In₂Po₂Se (Cc); r2SCAN+rVV10; shear modulus G: 11.4 GPa; Young's modulus: 29.5 GPa
TaCo2B4 (Immm); r²SCAN; shear modulus G: 213 GPa; Young's modulus: 521 GPa
MnCr (Pm3̄m); GGA-PBE; shear modulus G: 110 GPa; Young's modulus: 288 GPa
ScEu₂SbO₆ (C2/m); r²SCAN; shear modulus G: 76 GPa; Young's modulus: 198 GPa
MnMo2N3 (P63/mmc); r²SCAN; shear modulus G: 139 GPa; Young's modulus: 358 GPa
Sc2SnS (R-3m); GGA-PBE; shear modulus G: 31 GPa; Young's modulus: 82 GPa
B31 nickel monosilicide; r²SCAN; shear modulus G: 92 GPa; Young's modulus: 236 GPa; vs measured: NiSi (Pnma): Young's modulus 132 GPa (average in polycrystalline thin film)
OsMo₂B₂ (P4/mbm); GGA-PBE; shear modulus G: 127 GPa; Young's modulus: 338 GPa
rock-salt LaN (Fm-3m); r²SCAN; shear modulus G: 71.9 GPa; Young's modulus: 183 GPa
Ru₄V₂GdSi₂ (P4/nmm); r²SCAN; shear modulus G: 103 GPa; Young's modulus: 262 GPa
β-WB (Cmcm); r²SCAN; shear modulus G: 207 GPa; Young's modulus: 521 GPa; vs measured: Young's modulus 608 GPa (β, orthorhombic Bf CrB-type)
NaScC₂O₆ (R3̄), NSP calculation; r²SCAN; shear modulus G: 35 GPa; Young's modulus: 88 GPa
AlAu₂Mg (Fm3̄m); GGA-PBE; shear modulus G: 24 GPa; Young's modulus: 68 GPa
W₂VTaB₆ (Amm2); r²SCAN; shear modulus G: 223 GPa; Young's modulus: 546 GPa
RuSb2Te (Immm); r²SCAN; shear modulus G: 62 GPa; Young's modulus: 153 GPa
FeSb2O6 (P-31m); r2SCAN+U; shear modulus G: 43.4 GPa; Young's modulus: 118 GPa
Pt₃TiMg₂ (P4/mmm); r²SCAN; shear modulus G: 69.4 GPa; Young's modulus: 180 GPa
Pb₂Mg₆Si (Immm); r²SCAN; shear modulus G: 37 GPa; Young's modulus: 88 GPa
SnAu₂Y (Fm3̄m); r²SCAN; shear modulus G: 16 GPa; Young's modulus: 46 GPa
BeCr₃Ta₃P₂ (P6̄2m); r²SCAN; shear modulus G: 123.2 GPa; Young's modulus: 313 GPa
SnZn₄Rh₆Na (I4/mmm); r²SCAN; shear modulus G: 76.9 GPa; Young's modulus: 200 GPa
BaGe₂ (barium digermanide) (Cmmm); r²SCAN; shear modulus G: 20 GPa; Young's modulus: 51 GPa
LaCoSi (P4/nmm); r²SCAN; shear modulus G: 35 GPa; Young's modulus: 84 GPa
β-MnO2 (P42/mnm); r2SCAN+rVV10; shear modulus G: 110 GPa; Young's modulus: 289 GPa